Relaxed structures from a DFT study of Sn substituting for W at the (112)[1-10] symmetric tilt grain boundary in C11b WSi2

They can include metastable forms and reference structures, such as a clean host or a free molecule. Learned potentials proposed many of the starting structures, and made any amorphous part.

A periodic cell (54 Si, 1 Sn and 26 W atoms), relaxed in r2SCAN:
81
Lattice="9.6348 0 0 0 9.6348 0 4.8174 4.8174 11.7056" pbc="T T T"
Si 4.967 1.602 1.188
Si 1.865 1.696 1.199
Si 8.07 1.695 1.199
Si 1.772 4.798 1.188
Si 4.968 4.797 1.197
Si 8.163 4.798 1.188
Si 1.865 7.9 1.199
Si 8.07 7.901 1.198
Si 4.967 7.993 1.188
Si 3.381 3.212 2.518
Si 6.552 3.213 2.518
Si 9.784 3.205 2.498
Si 3.382 6.384 2.518
Si 6.553 6.384 2.518
Si 9.784 6.392 2.497
Si 3.373 9.615 2.497
Si 6.56 9.616 2.498
Si 9.785 9.615 2.589
W 1.763 1.594 3.772
W 4.967 1.59 3.795
W 8.171 1.594 3.773
W 1.759 4.798 3.795
W 4.968 4.798 3.809
W 8.175 4.798 3.795
W 1.763 8.002 3.772
W 4.967 8.006 3.795
W 8.171 8.002 3.772
Si 3.357 3.189 5.091
Si 6.577 3.188 5.091
Si 9.785 3.194 5.074
Si 3.357 6.408 5.091
Si 6.577 6.408 5.091
Si 9.785 6.4 5.074
Si 3.365 9.615 5.074
Si 6.571 9.615 5.074
Si 9.785 9.615 5.083
Si 4.967 4.798 6.391
Si 8.181 4.798 6.4
Si 11.387 4.798 6.4
Si 4.967 8.013 6.4
Si 8.175 8.005 6.383
Si 11.394 8.005 6.383
Si 4.967 11.219 6.4
Si 8.175 11.225 6.384
Si 11.395 11.225 6.383
W 3.354 3.184 7.702
W 6.58 3.184 7.701
W 9.785 3.189 7.68
W 3.353 6.412 7.702
W 6.581 6.412 7.702
W 9.785 6.407 7.679
W 3.358 9.615 7.679
W 6.577 9.615 7.68
W 9.784 9.616 7.665
Si 4.966 4.798 8.885
Si 8.192 4.797 8.977
Si 11.379 4.798 8.977
Si 4.967 8.021 8.977
Si 8.199 8.029 8.956
Si 11.371 8.03 8.957
Si 4.968 11.208 8.977
Si 8.2 11.2 8.956
Si 11.371 11.201 8.957
Si 9.785 6.42 10.287
Si 6.683 6.513 10.275
Si 12.888 6.512 10.275
Si 6.59 9.614 10.286
Si 9.784 9.616 10.277
Si 12.98 9.615 10.287
Si 6.683 12.717 10.275
Si 12.888 12.718 10.276
Si 9.786 12.811 10.286
Sn 4.97 4.798 11.59
W 8.204 4.798 11.589
W 11.366 4.798 11.591
W 4.968 8.034 11.591
W 8.208 8.038 11.59
W 11.362 8.038 11.59
W 4.967 11.196 11.589
W 8.208 11.192 11.59
W 11.362 11.192 11.59

A periodic cell (112 Si, 1 Sn and 55 W atoms), relaxed in r2SCAN with the first 20 atoms held:
168
Lattice="9.0838 0 0 4.5419 9.0292 0 0 0 28.2656" pbc="T T T"
W 1.135 0.499 0
W 5.677 0.499 0
W 5.677 5.014 0
W 10.219 5.014 0
Si 3.406 3.992 1.119
Si 7.948 3.992 1.119
Si 7.948 8.506 1.119
Si 12.49 8.506 1.119
Si 5.677 2.716 1.341
Si 10.219 2.716 1.341
Si 5.677 7.231 1.341
Si 10.219 7.231 1.341
Si 5.677 2.716 26.925
Si 10.219 2.716 26.925
Si 5.677 7.231 26.925
Si 10.219 7.231 26.925
Si 3.406 3.992 27.147
Si 7.948 3.992 27.147
Si 7.948 8.506 27.147
Si 12.49 8.506 27.147
W 3.406 1.677 2.2
W 7.948 1.677 2.201
W 3.406 6.192 2.2
W 7.948 6.192 2.201
Si 1.135 0.538 2.749
Si 5.677 0.538 2.749
Si 5.677 5.053 2.749
Si 10.219 5.053 2.749
Si 3.406 3.943 3.542
Si 7.948 3.943 3.544
Si 7.948 8.457 3.543
Si 12.49 8.458 3.544
W 5.677 2.805 4.079
W 10.219 2.805 4.079
W 5.677 7.32 4.08
W 10.219 7.32 4.08
Si 3.406 1.684 4.737
Si 7.948 1.685 4.74
Si 3.406 6.2 4.738
Si 7.948 6.199 4.74
Si 1.134 0.545 5.401
Si 5.678 0.545 5.401
Si 5.678 5.06 5.398
Si 10.218 5.06 5.398
W 3.406 3.945 6.076
W 7.948 3.945 6.081
W 7.948 8.46 6.08
W 12.49 8.461 6.08
Si 5.677 2.823 6.69
Si 10.218 2.823 6.69
Si 5.677 7.34 6.692
Si 10.219 7.34 6.692
Si 3.406 1.679 7.371
Si 7.947 1.687 7.39
Si 3.406 6.205 7.374
Si 7.948 6.2 7.383
W 1.135 0.564 7.997
W 5.676 0.564 7.997
W 5.677 5.08 7.992
W 10.218 5.08 7.992
Si 3.406 3.966 8.659
Si 7.947 3.968 8.68
Si 7.948 8.476 8.673
Si 12.49 8.482 8.68
Si 5.677 2.824 9.329
Si 10.217 2.824 9.328
Si 5.679 7.34 9.337
Si 10.216 7.34 9.337
W 3.406 1.69 9.984
W 7.947 1.703 10
W 3.406 6.217 9.974
W 7.948 6.224 9.993
Si 1.13 0.56 10.555
Si 5.682 0.56 10.555
Si 5.683 5.084 10.55
Si 10.212 5.084 10.55
Si 3.404 3.961 11.223
Si 7.948 3.978 11.332
Si 7.948 8.464 11.326
Si 12.49 8.494 11.352
W 10.198 2.824 11.849
W 5.696 2.826 11.851
W 5.683 7.345 11.885
W 10.214 7.345 11.885
Si 3.403 1.713 12.606
Si 3.406 6.349 12.666
Si 7.948 1.784 12.781
Si 7.952 6.312 12.778
Si 1.126 0.533 13.011
Si 5.684 0.534 13.011
Si 5.785 5.045 13.019
Si 10.124 5.04 13.02
Sn 3.425 3.909 14.13
W 7.951 3.981 14.132
W 7.947 8.541 14.133
W 12.49 8.516 14.133
Si 5.783 5.044 15.247
Si 10.127 5.041 15.246
Si 1.127 0.533 15.256
Si 5.684 0.535 15.255
Si 7.948 1.784 15.484
Si 7.952 6.312 15.487
Si 3.406 6.348 15.601
Si 3.403 1.715 15.659
W 5.697 2.826 16.415
W 10.198 2.824 16.417
W 5.683 7.345 16.381
W 10.214 7.346 16.381
Si 7.949 3.979 16.933
Si 7.948 8.464 16.941
Si 12.49 8.494 16.914
Si 3.404 3.963 17.042
Si 1.13 0.56 17.711
Si 5.683 0.56 17.711
Si 5.683 5.084 17.716
Si 10.212 5.085 17.716
W 3.406 1.69 18.282
W 7.947 1.703 18.267
W 3.406 6.218 18.292
W 7.948 6.225 18.273
Si 5.678 2.825 18.937
Si 10.218 2.825 18.939
Si 5.679 7.341 18.929
Si 10.217 7.341 18.929
Si 3.406 3.967 19.606
Si 7.948 3.968 19.586
Si 7.948 8.477 19.592
Si 12.49 8.482 19.586
W 1.135 0.565 20.269
W 5.677 0.565 20.269
W 5.678 5.081 20.274
W 10.218 5.08 20.275
Si 3.406 1.68 20.895
Si 7.948 1.688 20.876
Si 3.406 6.206 20.892
Si 7.948 6.2 20.883
Si 5.677 2.824 21.576
Si 10.218 2.824 21.576
Si 5.677 7.34 21.574
Si 10.219 7.34 21.574
W 3.406 3.946 22.189
W 7.948 3.946 22.184
W 7.948 8.46 22.186
W 12.49 8.461 22.186
Si 1.134 0.545 22.865
Si 5.678 0.545 22.865
Si 5.678 5.06 22.867
Si 10.218 5.06 22.868
Si 3.406 1.684 23.529
Si 7.948 1.686 23.525
Si 3.406 6.2 23.528
Si 7.948 6.199 23.526
W 5.677 2.805 24.186
W 10.219 2.805 24.187
W 5.677 7.32 24.186
W 10.219 7.32 24.186
Si 3.406 3.943 24.724
Si 7.948 3.943 24.722
Si 7.948 8.457 24.723
Si 12.49 8.458 24.722
Si 1.135 0.539 25.516
Si 5.677 0.539 25.516
Si 5.677 5.054 25.517
Si 10.219 5.054 25.517
W 3.406 1.677 26.066
W 7.948 1.677 26.065
W 3.406 6.193 26.066
W 7.948 6.192 26.065

A periodic cell (112 Si, 1 Sn and 55 W atoms), relaxed in r2SCAN with the first 20 atoms held:
168
Lattice="9.0838 0 0 4.5419 9.0292 0 0 0 28.2656" pbc="T T T"
W 1.135 0.499 0
W 5.677 0.499 0
W 5.677 5.014 0
W 10.219 5.014 0
Si 3.406 3.992 1.119
Si 7.948 3.992 1.119
Si 7.948 8.506 1.119
Si 12.49 8.506 1.119
Si 5.677 2.716 1.341
Si 10.219 2.716 1.341
Si 5.677 7.231 1.341
Si 10.219 7.231 1.341
Si 5.677 2.716 26.925
Si 10.219 2.716 26.925
Si 5.677 7.231 26.925
Si 10.219 7.231 26.925
Si 3.406 3.992 27.147
Si 7.948 3.992 27.147
Si 7.948 8.506 27.147
Si 12.49 8.506 27.147
W 3.406 1.677 2.211
W 7.948 1.677 2.211
W 3.407 6.191 2.209
W 7.948 6.191 2.209
Si 1.135 0.54 2.758
Si 5.677 0.539 2.758
Si 5.677 5.055 2.756
Si 10.219 5.055 2.759
Si 3.406 3.943 3.552
Si 7.949 3.943 3.552
Si 7.948 8.456 3.553
Si 12.49 8.456 3.553
W 5.677 2.807 4.096
W 10.219 2.807 4.098
W 5.677 7.323 4.094
W 10.219 7.321 4.094
Si 3.405 1.686 4.751
Si 7.949 1.686 4.751
Si 3.404 6.202 4.751
Si 7.95 6.202 4.751
Si 1.135 0.548 5.417
Si 5.677 0.545 5.415
Si 5.677 5.061 5.41
Si 10.219 5.058 5.42
W 3.405 3.949 6.099
W 7.949 3.949 6.099
W 7.956 8.462 6.101
W 12.482 8.461 6.101
Si 5.677 2.828 6.705
Si 10.219 2.83 6.733
Si 5.677 7.346 6.703
Si 10.219 7.338 6.71
Si 3.399 1.688 7.396
Si 7.955 1.688 7.396
Si 3.409 6.202 7.398
Si 7.945 6.202 7.398
W 1.135 0.563 8.01
W 5.677 0.576 8.039
W 5.677 5.087 8.011
W 10.219 5.075 8.048
Si 3.407 3.964 8.692
Si 7.947 3.964 8.691
Si 7.94 8.479 8.693
Si 12.498 8.479 8.693
Si 5.677 7.359 9.342
Si 5.677 2.836 9.351
Si 10.219 2.813 9.427
Si 10.219 7.33 9.358
W 3.394 1.711 10.034
W 7.96 1.711 10.034
W 3.396 6.212 10.02
W 7.957 6.211 10.019
Si 1.135 0.628 10.593
Si 5.677 0.574 10.57
Si 5.677 5.064 10.553
Si 10.218 5.062 10.612
Si 3.398 3.953 11.344
Si 7.955 3.953 11.344
Si 7.938 8.481 11.335
Si 12.498 8.481 11.335
W 5.677 7.303 11.843
W 5.676 2.838 11.891
W 10.218 7.381 11.887
Si 3.556 1.751 12.717
Si 7.796 1.751 12.717
Si 3.43 6.318 12.771
Si 7.925 6.318 12.771
Si 5.676 0.499 13.025
Si 5.676 5.045 12.989
Si 10.221 5.257 13.049
Si 1.135 0.29 13.062
Sn 10.218 2.764 13.432
W 3.509 4.021 14.111
W 7.844 4.021 14.111
W 7.971 8.548 14.122
W 12.464 8.548 14.122
Si 1.133 0.517 15.283
Si 5.677 0.515 15.276
Si 5.677 5.05 15.257
Si 10.218 5.129 15.253
Si 3.464 1.782 15.52
Si 7.889 1.782 15.52
Si 3.421 6.327 15.475
Si 7.932 6.327 15.474
W 10.218 2.85 16.291
W 5.676 2.84 16.359
W 5.676 7.353 16.372
W 10.218 7.361 16.376
Si 3.409 3.985 16.903
Si 7.943 3.985 16.903
Si 7.947 8.487 16.912
Si 12.49 8.488 16.912
Si 1.135 0.578 17.709
Si 5.676 0.574 17.71
Si 5.676 5.096 17.699
Si 10.218 5.095 17.696
W 3.397 1.72 18.233
W 7.956 1.72 18.233
W 3.402 6.226 18.24
W 7.95 6.226 18.241
Si 5.676 2.835 18.909
Si 10.218 2.83 18.917
Si 5.676 7.346 18.91
Si 10.218 7.347 18.915
Si 3.408 3.975 19.565
Si 7.945 3.975 19.566
Si 7.946 8.489 19.569
Si 12.491 8.489 19.569
W 1.135 0.575 20.245
W 5.677 0.576 20.243
W 5.677 5.087 20.245
W 10.218 5.086 20.239
Si 3.406 1.692 20.865
Si 7.947 1.692 20.865
Si 3.406 6.206 20.863
Si 7.947 6.206 20.863
Si 5.677 2.831 21.558
Si 10.219 2.832 21.558
Si 5.677 7.345 21.559
Si 10.219 7.344 21.559
W 3.406 3.951 22.164
W 7.948 3.951 22.164
W 7.948 8.465 22.165
W 12.489 8.465 22.165
Si 1.135 0.548 22.851
Si 5.677 0.548 22.852
Si 5.677 5.063 22.851
Si 10.219 5.062 22.851
Si 3.406 1.689 23.513
Si 7.948 1.689 23.513
Si 3.406 6.203 23.513
Si 7.948 6.203 23.513
W 5.677 2.808 24.169
W 10.219 2.809 24.169
W 5.677 7.323 24.17
W 10.219 7.323 24.171
Si 3.406 3.944 24.713
Si 7.948 3.944 24.713
Si 7.948 8.459 24.713
Si 12.49 8.459 24.713
Si 1.135 0.541 25.508
Si 5.677 0.541 25.508
Si 5.677 5.056 25.508
Si 10.219 5.056 25.508
W 3.406 1.678 26.055
W 7.948 1.678 26.055
W 3.407 6.192 26.055
W 7.948 6.192 26.055

A slab (112 Si, 1 Sn and 55 W atoms), relaxed in r2SCAN with the first 20 atoms held:
168
Lattice="9.0838 0 0 4.5419 9.0292 0 0 0 40.47" pbc="T T F"
Si 5.676 2.762 17.906
Si 10.218 2.762 17.906
Si 5.676 7.276 17.906
Si 10.218 7.276 17.906
Si 3.405 4.038 18.129
Si 7.947 4.038 18.129
Si 7.947 8.552 18.129
Si 12.489 8.552 18.129
W 1.134 0.542 19.252
W 5.676 0.542 19.252
W 5.676 5.057 19.252
W 10.218 5.057 19.252
Si 3.405 4.036 20.371
Si 7.947 4.036 20.371
Si 7.947 8.551 20.371
Si 12.489 8.551 20.371
Si 5.676 2.761 20.596
Si 10.218 2.761 20.596
Si 5.676 7.275 20.596
Si 10.218 7.275 20.596
Si 3.405 2.213 6.502
Si 7.947 2.213 6.502
Si 3.405 6.728 6.502
Si 7.947 6.728 6.502
W 5.676 2.813 7.375
W 10.218 2.813 7.375
W 5.676 7.328 7.375
W 10.218 7.328 7.375
Si 3.405 4.011 7.986
Si 7.947 4.011 7.986
Si 7.947 8.525 7.986
Si 12.489 8.525 7.986
Si 1.134 0.601 8.485
Si 5.676 0.601 8.485
Si 5.676 5.115 8.485
Si 10.218 5.115 8.485
W 3.405 1.74 9.262
W 7.947 1.74 9.262
W 3.405 6.255 9.262
W 7.947 6.255 9.262
Si 5.676 2.853 9.885
Si 10.218 2.853 9.885
Si 5.676 7.367 9.885
Si 10.218 7.367 9.885
Si 3.405 3.996 10.537
Si 7.947 3.996 10.537
Si 7.947 8.511 10.537
Si 12.489 8.511 10.537
W 1.134 0.605 11.21
W 5.676 0.605 11.21
W 5.676 5.119 11.21
W 10.218 5.119 11.21
Si 3.405 1.729 11.841
Si 7.947 1.729 11.841
Si 3.405 6.243 11.841
Si 7.947 6.243 11.841
Si 5.676 2.862 12.528
Si 10.218 2.862 12.528
Si 5.676 7.376 12.528
Si 10.218 7.376 12.528
W 3.405 3.992 13.151
W 7.947 3.992 13.151
W 7.947 8.507 13.151
W 12.489 8.507 13.151
Si 1.134 0.593 13.814
Si 5.676 0.593 13.814
Si 5.676 5.108 13.814
Si 10.218 5.108 13.814
Si 3.405 1.728 14.492
Si 7.947 1.728 14.492
Si 3.405 6.243 14.492
Si 7.947 6.243 14.492
W 5.676 2.853 15.151
W 10.218 2.853 15.151
W 5.676 7.368 15.151
W 10.218 7.368 15.151
Si 3.405 3.989 15.692
Si 7.947 3.989 15.692
Si 7.947 8.503 15.692
Si 12.489 8.503 15.692
Si 1.134 0.586 16.48
Si 5.676 0.586 16.48
Si 5.676 5.101 16.48
Si 10.218 5.101 16.48
W 3.405 1.722 17.04
W 7.947 1.722 17.04
W 3.405 6.237 17.04
W 7.947 6.237 17.04
W 3.405 1.722 21.464
W 7.947 1.722 21.464
W 3.405 6.236 21.464
W 7.947 6.236 21.463
Si 1.134 0.585 22.018
Si 5.676 0.585 22.018
Si 5.676 5.099 22.019
Si 10.218 5.099 22.018
Si 3.405 3.987 22.808
Si 7.946 3.986 22.807
Si 7.947 8.501 22.808
Si 12.489 8.501 22.808
W 5.675 2.851 23.353
W 10.218 2.851 23.352
W 5.676 7.366 23.353
W 10.217 7.365 23.352
Si 3.405 1.729 24.009
Si 7.946 1.729 24.009
Si 3.404 6.244 24.011
Si 7.946 6.243 24.008
Si 1.133 0.591 24.686
Si 5.676 0.592 24.684
Si 5.675 5.107 24.688
Si 10.217 5.106 24.686
W 3.404 3.991 25.355
W 7.946 3.99 25.352
W 7.946 8.506 25.353
W 12.488 8.504 25.353
Si 5.675 2.87 25.979
Si 10.216 2.869 25.975
Si 5.673 7.384 25.976
Si 10.219 7.385 25.976
Si 3.405 1.728 26.652
Si 7.944 1.73 26.653
Si 3.404 6.243 26.659
Si 7.945 6.244 26.652
W 1.129 0.611 27.295
W 5.679 0.613 27.294
W 5.674 5.125 27.296
W 10.216 5.124 27.295
Si 7.944 8.516 27.95
Si 3.405 4.01 27.957
Si 7.944 4.005 27.95
Si 12.49 8.519 27.959
Si 5.667 2.873 28.644
Si 10.218 2.863 28.616
Si 5.674 7.374 28.614
Si 10.217 7.376 28.61
W 3.395 1.734 29.246
W 7.952 6.255 29.242
W 7.947 1.752 29.256
W 3.399 6.25 29.268
Si 5.676 0.623 29.933
Si 1.136 0.632 29.96
Si 5.672 5.148 29.981
Si 10.216 5.14 29.965
Si 3.415 3.978 30.529
Si 7.935 3.998 30.561
Si 7.935 8.488 30.567
Si 12.493 8.529 30.592
W 5.646 2.879 31.204
W 10.25 2.891 31.228
W 5.652 7.388 31.193
W 10.229 7.392 31.19
Si 3.416 1.66 31.846
Si 7.979 1.732 31.839
Si 3.397 6.339 31.917
Si 7.944 6.265 31.917
Si 5.618 0.597 32.567
Si 1.201 0.633 32.724
Si 5.847 5.231 32.707
Si 10.057 5.201 32.684
W 7.935 3.898 33.044
W 7.95 8.434 33.075
W 12.48 8.558 33.126
Sn 3.445 3.989 33.457
Si 10.034 2.805 33.869
Si 5.641 7.486 33.867
Si 10.229 7.513 33.859
Si 7.489 1.732 34.194

A slab (112 Si, 1 Sn and 55 W atoms), relaxed in r2SCAN with the first 20 atoms held:
168
Lattice="9.0838 0 0 4.5419 9.0292 0 0 0 40.47" pbc="T T F"
Si 5.676 2.762 17.906
Si 10.218 2.762 17.906
Si 5.676 7.276 17.906
Si 10.218 7.276 17.906
Si 3.405 4.038 18.129
Si 7.947 4.038 18.129
Si 7.947 8.552 18.129
Si 12.489 8.552 18.129
W 1.134 0.542 19.252
W 5.676 0.542 19.252
W 5.676 5.057 19.252
W 10.218 5.057 19.252
Si 3.405 4.036 20.371
Si 7.947 4.036 20.371
Si 7.947 8.551 20.371
Si 12.489 8.551 20.371
Si 5.676 2.761 20.596
Si 10.218 2.761 20.596
Si 5.676 7.275 20.596
Si 10.218 7.275 20.596
Si 3.405 2.213 6.502
Si 7.947 2.213 6.502
Si 3.405 6.728 6.502
Si 7.947 6.728 6.502
W 5.676 2.813 7.375
W 10.218 2.813 7.375
W 5.676 7.328 7.375
W 10.218 7.328 7.375
Si 3.405 4.011 7.986
Si 7.947 4.011 7.986
Si 7.947 8.525 7.986
Si 12.489 8.525 7.986
Si 1.134 0.601 8.485
Si 5.676 0.601 8.485
Si 5.676 5.116 8.485
Si 10.218 5.116 8.485
W 3.405 1.74 9.262
W 7.947 1.74 9.262
W 3.405 6.255 9.262
W 7.947 6.255 9.262
Si 5.676 2.853 9.886
Si 10.218 2.853 9.886
Si 5.676 7.368 9.886
Si 10.218 7.368 9.886
Si 3.405 3.996 10.537
Si 7.947 3.996 10.537
Si 7.947 8.511 10.537
Si 12.489 8.511 10.537
W 1.134 0.605 11.21
W 5.676 0.605 11.21
W 5.676 5.12 11.21
W 10.218 5.12 11.21
Si 3.405 1.729 11.841
Si 7.947 1.729 11.841
Si 3.405 6.243 11.841
Si 7.947 6.243 11.841
Si 5.676 2.862 12.528
Si 10.218 2.862 12.528
Si 5.676 7.377 12.528
Si 10.218 7.377 12.528
W 3.405 3.992 13.151
W 7.947 3.992 13.151
W 7.947 8.507 13.151
W 12.489 8.507 13.151
Si 1.134 0.593 13.814
Si 5.676 0.593 13.814
Si 5.676 5.108 13.814
Si 10.218 5.108 13.814
Si 3.405 1.728 14.492
Si 7.947 1.728 14.492
Si 3.405 6.243 14.492
Si 7.947 6.243 14.492
W 5.676 2.853 15.151
W 10.218 2.853 15.151
W 5.676 7.368 15.151
W 10.218 7.368 15.151
Si 3.405 3.989 15.692
Si 7.947 3.989 15.692
Si 7.947 8.504 15.692
Si 12.489 8.504 15.692
Si 1.134 0.587 16.48
Si 5.676 0.587 16.48
Si 5.676 5.101 16.48
Si 10.218 5.101 16.48
W 3.405 1.722 17.04
W 7.947 1.722 17.04
W 3.405 6.237 17.04
W 7.947 6.237 17.04
W 3.405 1.722 21.465
W 7.947 1.722 21.465
W 3.405 6.236 21.466
W 7.947 6.236 21.464
Si 1.134 0.585 22.018
Si 5.676 0.585 22.018
Si 5.676 5.099 22.018
Si 10.218 5.099 22.018
Si 3.405 3.987 22.809
Si 7.946 3.986 22.807
Si 7.947 8.502 22.808
Si 12.489 8.501 22.807
W 5.676 2.852 23.355
W 10.218 2.852 23.355
W 5.676 7.366 23.354
W 10.217 7.366 23.354
Si 3.405 1.73 24.01
Si 7.946 1.729 24.008
Si 3.405 6.243 24.012
Si 7.947 6.243 24.006
Si 1.133 0.593 24.684
Si 5.676 0.593 24.683
Si 5.675 5.106 24.686
Si 10.218 5.106 24.686
W 3.404 3.992 25.359
W 7.946 3.991 25.352
W 7.946 8.508 25.354
W 12.488 8.504 25.354
Si 5.674 2.872 25.98
Si 10.218 2.872 25.98
Si 5.673 7.386 25.974
Si 10.219 7.386 25.974
Si 7.946 1.73 26.645
Si 7.946 6.244 26.643
Si 3.404 1.732 26.656
Si 3.404 6.242 26.662
W 1.13 0.617 27.296
W 5.678 0.617 27.297
W 5.676 5.124 27.302
W 10.216 5.124 27.302
Si 7.946 4.005 27.94
Si 7.946 8.523 27.946
Si 3.404 4.011 27.963
Si 12.488 8.518 27.952
Si 5.673 2.872 28.648
Si 10.219 2.871 28.648
Si 5.673 7.377 28.604
Si 10.218 7.376 28.603
W 7.946 1.755 29.25
W 7.946 6.253 29.23
W 3.404 1.745 29.262
W 3.404 6.25 29.271
Si 1.137 0.633 29.93
Si 5.671 0.633 29.93
Si 5.666 5.148 29.968
Si 10.226 5.148 29.967
Si 7.946 4.013 30.536
Si 3.404 3.994 30.561
Si 7.946 8.488 30.558
Si 12.488 8.521 30.583
W 5.651 7.397 31.17
W 10.241 7.397 31.17
W 5.642 2.886 31.272
W 10.249 2.886 31.273
Si 7.947 1.744 31.773
Si 3.405 1.675 31.881
Si 7.946 6.267 31.866
Si 3.404 6.372 31.968
Si 1.263 0.531 32.555
Si 5.545 0.53 32.556
Si 5.802 5.236 32.687
Si 10.09 5.235 32.687
W 7.946 3.999 32.998
W 7.947 8.386 33.072
W 12.488 8.627 33.114
Sn 3.404 3.967 33.495
Si 6.716 2.017 33.947
Si 9.182 2.019 33.947
Si 10.265 7.45 33.855
Si 5.626 7.45 33.856

A slab (112 Si and 56 W atoms), relaxed in r2SCAN with the first 20 atoms held:
168
Lattice="9.0838 0 0 4.5419 9.0292 0 0 0 40.47" pbc="T T F"
Si 5.676 2.762 17.906
Si 10.218 2.762 17.906
Si 5.676 7.276 17.906
Si 10.218 7.276 17.906
Si 3.405 4.038 18.129
Si 7.947 4.038 18.129
Si 7.947 8.552 18.129
Si 12.489 8.552 18.129
W 1.134 0.542 19.252
W 5.676 0.542 19.252
W 5.676 5.057 19.252
W 10.218 5.057 19.252
Si 3.405 4.036 20.371
Si 7.947 4.036 20.371
Si 7.947 8.551 20.371
Si 12.489 8.551 20.371
Si 5.676 2.761 20.596
Si 10.218 2.761 20.596
Si 5.676 7.275 20.596
Si 10.218 7.275 20.596
Si 3.405 2.213 6.502
Si 7.947 2.213 6.502
Si 3.405 6.727 6.502
Si 7.947 6.727 6.502
W 5.676 2.813 7.374
W 10.217 2.813 7.374
W 5.676 7.327 7.374
W 10.217 7.327 7.374
Si 3.405 4.011 7.985
Si 7.947 4.011 7.985
Si 7.947 8.525 7.986
Si 12.489 8.525 7.986
Si 1.134 0.601 8.485
Si 5.676 0.601 8.485
Si 5.676 5.115 8.485
Si 10.218 5.115 8.485
W 3.405 1.74 9.262
W 7.947 1.74 9.262
W 3.405 6.254 9.262
W 7.947 6.254 9.262
Si 5.676 2.853 9.885
Si 10.218 2.853 9.885
Si 5.676 7.367 9.885
Si 10.218 7.367 9.885
Si 3.405 3.996 10.536
Si 7.947 3.996 10.536
Si 7.947 8.511 10.536
Si 12.489 8.511 10.536
W 1.134 0.605 11.21
W 5.676 0.605 11.21
W 5.676 5.119 11.21
W 10.218 5.119 11.21
Si 3.405 1.728 11.841
Si 7.947 1.728 11.841
Si 3.405 6.243 11.841
Si 7.947 6.243 11.841
Si 5.676 2.862 12.528
Si 10.218 2.862 12.528
Si 5.676 7.376 12.528
Si 10.218 7.376 12.528
W 3.405 3.992 13.151
W 7.947 3.992 13.151
W 7.947 8.507 13.151
W 12.489 8.507 13.151
Si 1.134 0.593 13.814
Si 5.676 0.593 13.814
Si 5.676 5.108 13.814
Si 10.218 5.108 13.814
Si 3.405 1.728 14.492
Si 7.947 1.728 14.492
Si 3.405 6.243 14.492
Si 7.947 6.243 14.492
W 5.676 2.853 15.15
W 10.218 2.853 15.15
W 5.676 7.368 15.15
W 10.218 7.368 15.15
Si 3.405 3.989 15.692
Si 7.947 3.989 15.692
Si 7.947 8.503 15.692
Si 12.489 8.503 15.692
Si 1.134 0.586 16.48
Si 5.676 0.586 16.48
Si 5.676 5.101 16.48
Si 10.218 5.101 16.48
W 3.405 1.722 17.039
W 7.947 1.722 17.039
W 3.405 6.237 17.039
W 7.947 6.237 17.039
W 3.405 1.721 21.464
W 7.947 1.721 21.463
W 3.405 6.236 21.463
W 7.947 6.236 21.463
Si 1.134 0.584 22.018
Si 5.676 0.585 22.018
Si 5.676 5.099 22.019
Si 10.218 5.099 22.018
Si 3.405 3.987 22.808
Si 7.946 3.987 22.808
Si 7.946 8.501 22.809
Si 12.488 8.501 22.808
W 5.675 2.852 23.352
W 10.218 2.851 23.351
W 5.675 7.366 23.351
W 10.217 7.365 23.351
Si 3.405 1.729 24.011
Si 7.946 1.729 24.009
Si 3.404 6.244 24.01
Si 7.946 6.244 24.01
Si 1.133 0.591 24.684
Si 5.675 0.591 24.683
Si 5.676 5.107 24.686
Si 10.217 5.107 24.684
W 3.404 3.991 25.354
W 7.946 3.991 25.35
W 7.946 8.506 25.353
W 12.488 8.505 25.353
Si 5.675 2.869 25.978
Si 10.217 2.868 25.974
Si 5.675 7.382 25.975
Si 10.217 7.383 25.977
Si 3.405 1.73 26.66
Si 7.944 1.73 26.652
Si 3.404 6.245 26.661
Si 7.946 6.246 26.661
W 1.135 0.61 27.293
W 5.674 0.61 27.291
W 5.677 5.126 27.293
W 10.214 5.125 27.291
Si 3.406 4.004 27.957
Si 7.944 4.004 27.956
Si 7.946 8.514 27.957
Si 12.489 8.514 27.961
Si 5.673 2.87 28.632
Si 10.219 2.861 28.607
Si 5.672 7.37 28.619
Si 10.221 7.375 28.627
W 7.951 1.74 29.241
W 3.399 6.25 29.248
W 3.4 1.74 29.26
W 7.955 6.259 29.262
Si 1.137 0.614 29.939
Si 5.672 0.608 29.912
Si 10.214 5.136 29.933
Si 5.676 5.151 29.969
Si 3.407 3.998 30.575
Si 7.944 4.001 30.575
Si 7.941 8.502 30.588
Si 12.491 8.506 30.598
W 5.683 2.881 31.165
W 10.209 2.867 31.185
W 5.661 7.392 31.2
W 10.232 7.392 31.22
Si 7.931 1.748 31.849
Si 3.421 1.754 31.964
Si 3.43 6.247 31.973
Si 7.913 6.25 31.983
Si 5.638 0.65 32.471
Si 10.22 5.095 32.522
Si 1.17 0.654 32.594
Si 5.688 5.076 32.645
W 7.99 3.91 33.103
W 3.397 3.982 33.055
W 7.941 8.452 33.091
W 12.486 8.548 33.143
Si 10.304 3.043 33.815
Si 5.67 7.588 33.832
Si 10.209 7.862 33.955
Si 7.902 1.74 34.276
